Simulation summary

Sr6BiFe(BO3)6 (R-3) | r2SCAN+U | K/G: 1.90 | longitudinal speed of sound: 5.49 km s⁻¹ | sound velocity v$_{T}$ (shear mode): 3.06 km s⁻¹ | average elastic wave velocity v$_{m}$: 3.41 km s⁻¹ | characteristic Debye temperature Θ: 436 K | glass limit of κ$_{lat}$: 1.2 W/(m·K)
orthorhombic Hf$_{3}$V$_{4}$P$_{4}$ (Immm, no. 71) | DFT-r2SCAN | ħω_p: 2.44 eV | square root of the mean-square Fermi velocity: 2.37 ×10⁵ m/s | ρ$_{0λ}$ product: 21.4 ×10⁻¹⁶ Ω m² | ħω_p,min: 2.22 eV | largest principal plasma frequency: 2.82 eV | resistivity scaling figure of merit ρλ for the best axis: 15.8 ×10⁻¹⁶ Ω m²
orthorhombic Zr$_{2}$TaNbGe$_{2}$ (Immm, no. 71) | DFT-r2SCAN | colour parameter L*: 79 | a* (CIELAB colour): -3 | CIELAB b*: 6 | CIELAB chroma C*: 7
Nb3W4Mo (P4/mmm) | DFT-r2SCAN | formation enthalpy: 0.0 eV per atom
monoclinic Rb$_{5}$NpO$_{6}$ (C2/m, no. 12) | DFT-r2SCAN | K/G: 2.01 | longitudinal speed of sound: 3.40 km s⁻¹ | sound velocity v$_{T}$ (shear mode): 1.86 km s⁻¹ | average elastic wave velocity v$_{m}$: 2.07 km s⁻¹ | characteristic Debye temperature Θ: 226 K | glass limit of κ$_{lat}$: 0.53 W/(m·K)
monoclinic Sr$_{4}$Rh$_{3}$C$_{5}$ (C2/m, no. 12) | DFT-r2SCAN | interband ε$_{2}$ at 0.5 eV: 23 | interband ε$_{2}$ at 0.75 eV: 19 | interband ε$_{2}$ at 1 eV: 10 | interband ε$_{2}$ at 1.25 eV: 8.6 | interband ε$_{2}$ at 1.5 eV: 7.7 | interband ε$_{2}$ at 2 eV: 7.9
cubic LaFe$_{4}$Sb$_{12}$ (Im-3, no. 204) | DFT-r2SCAN | mean Bader charge on lanthanum atoms: 1.49 e | mean Bader charge on iron atoms: -0.05 e | mean Bader charge on antimony atoms: -0.11 e
tetragonal SrCaBiF$_{2}$ (I4mm, no. 107) | DFT-r2SCAN | real dielectric function ε$_{1}$(633 nm): -0.83 | absorptive part ε$_{2}$ of the complex permittivity for 633 nm light: 0.31
triclinic C$_{5}$H$_{11}$CuN$_{3}$O$_{3}$ (P-1, no. 2) | r2SCAN+rVV10 shifted to the HSE06 gap | refractive index n at 30° from [100] (λ = 589 nm): 1.50 | n (λ = 589 nm, E at 34° to b): 1.71 | refractive index n for 589 nm light polarised at 36° to the c axis: 1.80
tetragonal Fe$_{8}$As (I4/mmm, no. 139) | DFT-r2SCAN | hyperbolic bandwidth: 0.00 eV | mean imaginary dielectric constant ε₂ due to interband transitions at wavelengths of 800 to 2500 nm: 48
monoclinic NbOI$_{3}$ (C2, no. 5) | r2SCAN+rVV10 | magnitude of e²qQ/h at the O site: 1.21 MHz | highest NQR transition frequency for O: 0.360 MHz
hexagonal Hf$_{3}$FeGa$_{3}$Ge$_{2}$ (P-62m, no. 189) | DFT-r2SCAN | maximum sphere-projected spin moment: 1.22 Bohr magnetons
MnCo5 (P-62m) | DFT-r2SCAN | Mn 3d PDOS per atom integrated over occupied states: 5.8 | barycentre of the filled part of the Mn 3d band referenced to the Fermi energy: -2.44 eV | Co 3d PDOS per atom integrated over occupied states: 7.8 | barycentre of the filled part of the Co 3d band referenced to the Fermi energy: -2.73 eV
CaSbF5 (C2/c) | DFT-r2SCAN | main component V$_{zz}$ of the EFG tensor at Ca: -3.11 ×10²¹ V/m² | electric field gradient asymmetry η at the calcium nucleus: 0.29 | magnitude of e²qQ/h at the Ca site: 3.06 MHz | highest NQR transition frequency for Ca: 0.651 MHz | main component V$_{zz}$ of the EFG tensor at Sb: 10.9 ×10²¹ V/m² | electric field gradient asymmetry η at the antimony nucleus: 0.60
tetragonal Zr$_{2}$Ru$_{3}$Al (P4/mmm, no. 123), 99Ru Mössbauer spectroscopy | DFT-r2SCAN | mean isomer shift δ with respect to metallic ruthenium: -0.20 mm/s
rhombohedral Cs$_{3}$K$_{3}$HgF$_{8}$ (R-3m, no. 166) | DFT-r2SCAN | F 2p PDOS per atom integrated over occupied states: 5.8 | normalized first moment of the occupied F 2p projected density of states about the VBM: -1.29 eV
BaAg4Se3 (Cmcm) | DFT-r2SCAN | modulus of elasticity in shear: 8.0 GPa | Young's modulus (Y): 22.8 GPa | Poisson's ratio σ: 0.42 | density: 6.90 g/cc | hydrostatic bulk modulus: 46.1 GPa | A$_{U}$: 5.5
tetragonal CoPt$_{2}$ (I4/mmm, no. 139) | DFT-r2SCAN | magnetic polarization J: 0.76 T | spin polarization of the density of states at the Fermi level: -46 %
monoclinic SrAlNbO$_{5}$ (C2/c, no. 15) | DFT-r2SCAN | K/G: 2.04 | longitudinal speed of sound: 6.78 km s⁻¹ | sound velocity v$_{T}$ (shear mode): 3.69 km s⁻¹ | average elastic wave velocity v$_{m}$: 4.12 km s⁻¹ | characteristic Debye temperature Θ: 518 K | glass limit of κ$_{lat}$: 1.4 W/(m·K)
monoclinic RbLiPbO$_{2}$ (C2/m, no. 12) | r2SCAN+rVV10 | average Bader volume of Rb: 25.8 Å3 | average Bader volume of Li: 2.8 Å3 | average Bader volume of Pb: 31.8 Å3 | average Bader volume of O: 17.5 Å3
Ba3In2Al3 (P63/mmc) | DFT-r2SCAN | magnitude of e²qQ/h at the Al site: 2.77 MHz | highest NQR transition frequency for Al: 0.768 MHz
tetragonal Ca$_{2}$NiZn$_{4}$Ga$_{3}$ (P-4m2, no. 115) | DFT-r2SCAN | hyperbolic bandwidth: 0.00 eV | mean imaginary dielectric constant ε₂ due to interband transitions at wavelengths of 800 to 2500 nm: 40
tetragonal SrIrAl (P4/nmm, no. 129) | DFT-r2SCAN | computed band gap: 0.0 eV
trigonal Ac$_{2}$O$_{2}$S (P-3m1, no. 164) | DFT-r2SCAN | main component V$_{zz}$ of the EFG tensor at Ac: -0.60 ×10²¹ V/m² | electric field gradient asymmetry η at the actinium nucleus: 0.00 | main component V$_{zz}$ of the EFG tensor at O: -0.96 ×10²¹ V/m² | electric field gradient asymmetry η at the oxygen nucleus: 0.00 | magnitude of e²qQ/h at the O site: 0.591 MHz | highest NQR transition frequency for O: 0.177 MHz